DFT results

At the HSEsol level, a thin film exposing the (101̄0) face of TiV₂ intermetallic (around 13 angstroms thick, outermost vanadium swapped out for tantalum) shows an E_vac − EF of 4.08 eV. According to EV93, a (0 1 0) slab of hafnium palladium silicide (HfPdSi₂) (Pmc2₁, No. 26) (7.0 Å thick) has an E_vac − EF of 3.06 eV. At the hybrid DFT (HSE06) level, a (1 0 0) slab of copper zinc oxide (Cu₂ZnO₃) (Pmmn, No. 59) (5.9 Å thick) shows an E_vac − EF of 4.76 eV. At the DFT (r2SCAN) level, the (110) surface of LaNi3Zn2 (Cmcm) (12.2 Å film) shows an E_vac − EF of 3.37 eV. According to DFT (r2SCAN), the (001) surface of UB12 (Fm-3m) (11.1 Å film) has an E_vac − EF of 5.02 eV. Experiment gives UB12 (Fm-3m) a work function of 2.89 eV (extrapolated to 0 K from linear high-temperature dependence). According to DFT-PBEsol, a (112̄0) slab of hafnium gallium nitride (Hf₂GaN) (R3̄m, No. 166) (9.5 Å thick) has an E_vac − EF of 3.45 eV. At the hybrid DFT (HSE06) level, a (1 1 0) slab of iron aluminum boride (Fe₃Al₂B₂) (Cmmm, No. 65) (8.5 Å thick) (remark: doubtful) shows an E_vac − EF of 4.72 eV. At the DFT (r2SCAN) level, a (101̄1) slab of Ti₇Sn₄ intermetallic (R3̄m, No. 166) (4.8 Å thick) shows an E_vac − EF of 4.02 eV. At the DFT (r2SCAN) level, a (112̄0) slab of Fe₂PtNi intermetallic (R3̄m, No. 166) (7.8 Å thick) shows an E_vac − EF of 4.46 eV. According to HSE12, the (100) surface of SrCo2Ga5 (Immm) (7.9 Å film) has an E_vac − EF of 4.16 eV. According to DFT (r2SCAN), a (112̄0) slab of BaNi₃ intermetallic (R3̄m, No. 166) (12.2 Å thick) has an E_vac − EF of 2.92 eV. According to hybrid DFT (HSE06), a (0 1 0) slab of Ca₇Pd₂Au₂ intermetallic (Imm2, No. 44) (7.6 Å thick) has an E_vac − EF of 2.98 eV. At the DFT (r2SCAN) level, a (0 0 1) slab of yttrium gallium nitride (Y₄Ga₂N) (I4/mmm, No. 139) (14.8 Å thick) shows an E_vac − EF of 2.87 eV. At the DFT (r2SCAN) level, a (1 0 1) slab of magnesium yttrium sulfide (MgY₈S₄) (I4/m, No. 87) (7.3 Å thick) shows an E_vac − EF of 3.08 eV. At the DFT-PBEsol level, a (101̄1) slab of Ti₃Al intermetallic (P6₃/mmc, No. 194) (10.1 Å thick) shows an E_vac − EF of 4.03 eV. According to DFT (r2SCAN), a (1 0 0) slab of AuAg₄In intermetallic (C2/m, No. 12) (8.7 Å thick) (remark: doubtful: the k-mesh, or the interpolation on it, may be too coarse) has an E_vac − EF of 4.23 eV. At the hybrid DFT (HSE06) level, a (112̄0) slab of RhAl₃ intermetallic (P6₃/mmc, No. 194) (4.3 Å thick) shows an E_vac − EF of 4.70 eV. According to HSE12s, a (1 0 1) slab of Mg₅Ag₄Cu intermetallic (P4/mmm, No. 123) (12.6 Å thick) has an E_vac − EF of 3.68 eV. According to DFT (r2SCAN), a (0 0 1) slab of strontium technetium oxide (Sr₂TcO₄) (I4/mmm, No. 139) (12.8 Å thick) has an E_vac − EF of 1.94 eV. At the hybrid DFT (HSE06) level, a neutral Se-on-Cu antisite in a sheet of CuBiSeTe (32-atom cell) (remark: doubtful) shows an E_vac − EF of 4.68 eV. At the hybrid DFT (HSE06) level, a (0 1 0) slab of IrAl₃ intermetallic (Pnma, No. 62) (11.5 Å thick) shows an E_vac − EF of 3.67 eV. According to TM, a (1 1 0) slab of FeCo₅ intermetallic (P4/mmm, No. 123) (6.9 Å thick) has an E_vac − EF of 4.57 eV. At the hybrid DFT (HSE06) level, the (110) surface of Sc2HfPd3Ge3 (Amm2) (7.3 Å film) shows an E_vac − EF of 4.34 eV. At the hybrid DFT (HSE06) level, a (1 1 0) slab of CaNiIn₄ intermetallic (Cmcm, No. 63) (4.2 Å thick) shows an E_vac − EF of 3.89 eV.